First-principles data

We ran HSE06 on r2SCAN geometries on an O atom (bonded to 2 Ga and 2 Zn; 2.92 Å from the defect) at an O vacancy holding one H (charge +1; as H on metal; the missing O was bonded to 1 Ga and 2 Zn; nearest metals Ga at 1.7 Å, Zn at 1.9 Å, Zn at 3.3 Å, Zn at 3.3 Å and Ga at 3.3 Å) in a-Ga-Zn-O (cation ratio Ga:Zn = 1:2) (remark: such values missed their lab check; a learned potential made the glass) and found that its C_Q (e²qQ/h) of ¹⁷O is -5.22 MHz.
We ran r2SCAN+rVV10 on a Cl atom (bonded to Hf; Cl-Hf 2.40 Å; one of 2 alike) of intact adsorbed HfCl4 on amorphous SiO2 with 2.1 OSiMe3 and 2.1 OH per nm² (coverage 0.69 per nm²) (remark: one small patch, and a learned potential made the glass; the surface is metastable, as it has a lower form) and found that its height z (z = 0 at the top heavy atom of the adsorbate-free surface) is -0.3 Å.
We ran r2SCAN with HSE06 band edges + a polaron self-interaction correction on barium substituting for aluminum (BaAl) in CuAu-ordered GaAlAs2 (chemically ordered alloy) (remark: may be too deep; this method missed its lab check) and found that its charge-state transition level (-/0) referenced to the VBM is 0.88 eV and its charge-state transition level (-/0) under the CBM is 0.97 eV.
We ran r2SCAN on a Ga atom (bonded to 4 O; 2.91 Å from the defect) at interstitial H (charge +1; as a hydroxyl; nearest metals Ga at 2.2 Å, Zn at 2.4 Å, Zn at 2.6 Å, Ga at 2.9 Å and In at 2.9 Å) in amorphous InGaZnO_x (In/Ga/Zn molar ratio 2/1/3) (remark: such values missed their lab check; a learned potential made the glass) and found that its ⁷¹Ga C_Q is 16.0 MHz and its asymmetry ηQ of the quadrupole coupling tensor is 0.55.
When a surface O atom (bonded to Ta, and to Al of the adsorbate; 0.2 Å below the adsorbate-free surface's top heavy atom) beside the adsorbed product of the step O-H* + O-AlMeCl* → (O)2AlCl* + CH4 (earlier: AlMe2Cl monomer binds at O-H and loses Me as CH4) on a-Ta2O5 with OH coverage of 4.7 nm⁻² (adsorbed at a surface density of 0.79 × 10¹⁴ per cm²) is calculated with r2SCAN on r2SCAN+rVV10 geometries (remark: one small patch, and a learned potential made the glass; the surface is metastable, as it has a lower form; the product may have lower forms), the Bader atomic charge q(O) in the electronic ground state is -1.31 e and the net Bader charge of the core-ionized oxygen atom, core-hole charge included is -0.77 e.
When mercury substituting for indium (HgIn) in bixbyite In2O3 (Ia-3, #206) (6-coordinate In site, mean In–O bond length 2.19 Å, spin-only moments 0 μB (charge +1) and 1 μB (charge 0)) is calculated with HSE06, the charge-state transition level (0/+) referenced to the VBM is 0.88 eV and the charge-state transition level (0/+) under the CBM is 1.72 eV.
When an O vacancy with added 2 H near the interface of amorphous HfO2 on amorphous InGa3Zn2O8 (0.7 Å into the amorphous InGa3Zn2O8 from interface 1) is calculated with HSE06 (remark: one site in one model; shallow levels aren't counted; the passivant doesn't stay bonded at the defect; includes a wider rearrangement of the stack), the most stable charge state over the full EF range of the a-InGa3Zn2O8 bandgap is 4 e.
When the reaction Si-CH3 + CH3OH → Si-OCH3 + CH4 of one molecule with one Si-CH3 bond in amorphous SiC:H with a hydrogen content of 42 at.% (simulation cell Si40C44H60) (one representative bond (d = 1.88 Å), attacked Si with 4 C neighbours, leaving C with 3 H and 1 Si neighbours at 106°, 108°, 120° to the bond, pre-reaction complex) is calculated with r2SCAN+rVV10 (remark: the glass is a bond-switching model), the Bader charge on the attacked Si atom is 2.78 e, the Bader charge of the leaving carbon is -0.76 e, the Bader charge of the molecule-derived O is -1.19 e and the AIM charge on the hydrogen atom being transferred is 0.60 e.